According to DFT-HSE06, ScLaNaSbO6 in Pc has a heat of formation of -2.67 eV per atom.